{"formula": "Hg2KF6", "sg": "#155", "xc": "DFT-r2SCAN", "spin polarisation of the current, negative for the minority spin [%]": 0.00, "lowest plasma frequency of any direction [eV]": 2.78, "highest plasma frequency of any direction [eV]": 2.78, "resistivity times mean free path [10⁻¹⁶ Ω m²]": 28.5, "resistivity times mean free path, along the best axis [10⁻¹⁶ Ω m²]": 28.5, "resistivity times mean free path, along the worst axis [10⁻¹⁶ Ω m²]": 28.6}
{"formula": "TiNiCu2", "sg": "I4/mmm", "xc": "DFT-r2SCAN", "spin polarisation of the current, negative for the minority spin [%]": 0.00, "lowest plasma frequency of any direction [eV]": 2.23, "highest plasma frequency of any direction [eV]": 4.59, "resistivity times mean free path [10⁻¹⁶ Ω m²]": 12.7, "resistivity times mean free path, along the best axis [10⁻¹⁶ Ω m²]": 9.3, "resistivity times mean free path, along the worst axis [10⁻¹⁶ Ω m²]": 45.6}
{"formula": "BiSnSe2", "sg": "P4/mmm", "xc": "r²SCAN+rVV10", "spin polarisation of the current, negative for the minority spin [%]": 0.00, "root-mean-square Fermi velocity [10⁵ m/s]": 7.35, "lowest plasma frequency of any direction [eV]": 5.28, "resistivity times mean free path [10⁻¹⁶ Ω m²]": 14.0, "resistivity times mean free path, along the best axis [10⁻¹⁶ Ω m²]": 13.1, "resistivity times mean free path, along the worst axis [10⁻¹⁶ Ω m²]": 14.4}
{"formula": "NiSc2S", "sg": "#63", "xc": "DFT-r2SCAN", "spin polarisation of the current, negative for the minority spin [%]": 0.00, "lowest plasma frequency of any direction [eV]": 1.54, "highest plasma frequency of any direction [eV]": 4.01, "resistivity times mean free path [10⁻¹⁶ Ω m²]": 15.4, "resistivity times mean free path, along the best axis [10⁻¹⁶ Ω m²]": 11.2, "resistivity times mean free path, along the worst axis [10⁻¹⁶ Ω m²]": 54.7}